First-principles data

A C atom (bonded to 2 H, N and C; one of 4 alike) of intact adsorbed Hf(NEtMe)4 on bare NiSi (010) substrate (Pnma axes, b < a, c) (at a coverage of 0.44/nm²) was studied in RPBE ΔSCF on r2SCAN+rVV10 geometries (remark: its lab check passed, but had no case like this; the thin slab distorts; the surface is metastable, as it has a lower form; the hole is probably overscreened in this small cell; a charge-transfer final state, so the main line may lie higher), where its EB(C 1s) (EF = 0, calibrated to one experimental line) equals 286.39 eV. A C atom (in C4H13HfN2O; bonded to 3 H and N; one of 4 alike) of the adsorbed product of the step O-Hf(NMe2)3* + H2O → O-Hf(NMe2)2(OH)* + HNMe2 (earlier: Hf(NMe2)4 binds at O-H and loses NMe2 as HNMe2) on hydroxylated monoclinic HfO2 (001) facet with 7.6 μ-OH groups per nm² (at a coverage of 0.95/nm²) was studied in r2SCAN ΔSCF on r2SCAN+rVV10 geometries (remark: its lab check passed, but had no case like this; the product may have lower forms), where its C 1s core ionization energy (relative to the vacuum level of the surface with no adsorbate, calibrated using one experimental peak) equals 290.55 eV. Within HSE06 ΔSCF on r2SCAN+rVV10 geometries, a C atom (bonded to H and 2 C; one of 6 alike) of intact adsorbed MgCp2 on bare anatase TiO2(101) (coverage 0.86 per nm²) (remark: its lab check passed, but had no case like this; partly dissociated, with a bond stretched by over 18%) is found to have a C 1s core ionization energy (relative to the vacuum level of the surface with no adsorbate, calibrated using one experimental peak) of 288.83 eV. A C atom (in C6H18N3Zr; bonded to 3 H and N; one of 6 alike) of reacted Zr(NMe2)4 (split into C6H18FN3Zr (with F from the slab, with no bond to the surface) and C2H6N (on Si)) on β-Si3N4(0001) with 6.0 F and 6.0 NH per nm² (at a coverage of 0.67/nm²) was studied in r2SCAN ΔSCF on r2SCAN+rVV10 geometries (remark: its lab check passed, but had no case like this; other products may be lower), where its C 1s core ionization energy (relative to the vacuum level of the surface with no adsorbate, calibrated using one experimental peak) equals 290.96 eV. A C atom (bonded to H and 2 C; one of 4 alike) of intact adsorbed HfCp2Cl2 on hydroxylated monoclinic ZrO2 (-111) facet with 4.5 μ-OH groups per nm² (at a coverage of 0.75/nm²) was studied in PBEsol ΔSCF on r2SCAN+rVV10 geometries (remark: its lab check passed, but had no case like this; partly dissociated, with a bond stretched by over 18%; at best metastable, as a reacted form is lower; a bond of the surface opens), where its C 1s core ionization energy (relative to the vacuum level of the surface with no adsorbate, calibrated using one experimental peak) equals 288.30 eV. Within HSE06 ΔSCF on r2SCAN+rVV10 geometries, a C atom (bonded to 3 H and Si; one of 3 alike) of intact adsorbed SiMe3(NMe2) on bare GaN(10-10) (coverage 1.01 per nm²) (remark: its lab check passed, but had no case like this; at best metastable, as a reacted form is lower) is found to have a C 1s core ionization energy (relative to the vacuum level of the surface with no adsorbate, calibrated using one experimental peak) of 289.36 eV. A C atom (bonded to 2 H and O, and to 2 Mo of the surface) of intact adsorbed HCHO on bare Mo(110) (coverage 0.89 per nm²) was studied in PBEsol ΔSCF on r2SCAN+rVV10 geometries, where its EB(C 1s) (EF = 0, calibrated to one experimental line) equals 285.37 eV. A C atom (in CH3; bonded to 3 H, and to Pt of the surface) of the adsorbed product of the step InMe3 → InMe2* + Me* on uncovered (111) face of platinum (at a coverage of 0.94/nm²) was studied in PBEsol ΔSCF on r2SCAN+rVV10 geometries (remark: its lab check passed, but had no case like this; the program warned about the relaxation's electronic state; the product may have lower forms), where its EB(C 1s) (EF = 0, calibrated to one experimental line) equals 283.07 eV. A C atom (bonded to 3 H and C) of intact adsorbed EtSH on bare wurtzite ZnO(10-10) (coverage 0.75 per nm²) was studied in PBEsol ΔSCF on r2SCAN+rVV10 geometries (remark: its lab check passed, but had no case like this; at best metastable, as a reacted form is lower), where its C 1s core ionization energy (relative to the vacuum level of the surface with no adsorbate, calibrated using one experimental peak) equals 290.62 eV. Within r2SCAN ΔSCF on r2SCAN+rVV10 geometries, a C atom (in C7H11NZr; bonded to 3 H and N; one of 2 alike) of the adsorbed product of the step O-H* + O-Zr(C5H5)(NMe2)2* → (O)2Zr(C5H5)(NMe2)* + HNMe2 (earlier: ZrCp(NMe2)3 binds at O-H and loses NMe2 as HNMe2) on hydroxylated (0001) surface of hexagonal La2O3 with 10.0 OH groups per nm² (at a coverage of 0.83/nm²) (remark: its lab check passed, but had no case like this; one of several forms of this termination; the surface is metastable, as it has a lower form; the product may have lower forms; a little less sure, as it converged slowly) is found to have a C 1s core ionization energy (relative to the vacuum level of the surface with no adsorbate, calibrated using one experimental peak) of 289.01 eV. A C atom (in a molecule with no bond to the surface; bonded to 2 H, C and Si) of intact adsorbed (3-aminopropyl)triethoxysilane on α-cristobalite SiO2(101) with 2.4 OSiMe3 and 2.4 OH per nm² (coverage 0.61 per nm²) was studied in PBEsol ΔSCF on r2SCAN+rVV10 geometries (remark: its lab check passed, but had no case like this; one of several forms of this termination), where its C 1s core ionization energy (relative to the vacuum level of the surface with no adsorbate, calibrated using one experimental peak) equals 289.07 eV. Within RPBE ΔSCF on r2SCAN+rVV10 geometries, a C atom (bonded to H, 2 C and Co; C-C 1.40 to 1.44 Å, C-Co 2.15 Å; one of 4 alike) of intact adsorbed CoCp2 on bare Ir(111) (coverage 0.98 per nm²) (remark: its lab check passed, but had no case like this; partly dissociated, with a bond stretched by over 18%; may be in another magnetic state) is found to have an EB(C 1s) (EF = 0, calibrated to one experimental line) of 284.13 eV. Within PBEsol ΔSCF on r2SCAN+rVV10 geometries, a C atom (bonded to 2 H, C and Si) of intact adsorbed Si(nPr)(OMe)3 on uncovered (0001) face of ruthenium (at a coverage of 0.63/nm²) (remark: its lab check passed, but had no case like this) is found to have an EB(C 1s) (EF = 0, calibrated to one experimental line) of 284.27 eV. A C atom (in C5HF6O2; bonded to 3 F and C; one of 2 alike) of reacted hexafluoroacetylacetone (enol) (split into C5HF6O2 (on Mg) and H (on O)) on pristine MgO(100) (at a coverage of 0.71/nm²) was studied in HSE06 ΔSCF on r2SCAN+rVV10 geometries (remark: its lab check passed, but had no case like this; other products may be lower; less sure, as electrons probably drifted into a level that the hole pulls down), where its C 1s core ionization energy (relative to the vacuum level of the surface with no adsorbate, calibrated using one experimental peak) equals 297.46 eV. A C atom (in C2H6AlO; bonded to 2 H, C and Al) of the adsorbed product of the step O-AlEt2* + H2O → O-AlEt(OH)* + C2H6 (earlier: AlEt3 monomer binds at O-H and loses Et as C2H6) on amorphous Ta2O5 with 4.7 OH groups/nm² (at a coverage of 0.79/nm²) was studied in HSE06 ΔSCF on r2SCAN+rVV10 geometries (remark: its lab check passed, but had no case like this; one small patch, and a learned potential made the glass; the surface is metastable, as it has a lower form; the product may have lower forms), where its C 1s core ionization energy (relative to the vacuum level of the surface with no adsorbate, calibrated using one experimental peak) equals 287.69 eV. A C atom (in C3H10AlN2O; bonded to 3 H and C; one of 2 alike) of the adsorbed product of the step N-AlMe(OiPr)* + N2H4 → N-Al(OiPr)(NHNH2)* + CH4 (earlier: AlMe2(OiPr) monomer binds at N-H and loses Me as CH4) on AlN(10-10), with one NH2 on each top Al and one H on each top N (coverage 1.08 per nm²) was studied in PBEsol ΔSCF on r2SCAN+rVV10 geometries (remark: its lab check passed, but had no case like this; the product may have lower forms), where its C 1s core ionization energy (relative to the vacuum level of the surface with no adsorbate, calibrated using one experimental peak) equals 289.28 eV.